Simulation summary

## monoclinic ZrO2 [P21/c], vacancy of Zr, charge -3, spin 1/2, about C1 symmetry, nucleus: Zr with 7 O at 2.06 to 2.28 Å, 4.08 Å from the atom with the most spin
DD-PBE0 on HSE06 geometries results
remark: this charge is never the stable one
CQ(⁹¹Zr): -22.4 MHz
net unpaired spin inside the atomic Voronoi polyhedron: 0.007 electrons